Formula	Symmetry	Functional	Remark	Highest Γ-point phonon frequency [cm^-1]
ZrHg3	Pm-3m	DFT (LDA)	without LO-TO splitting	141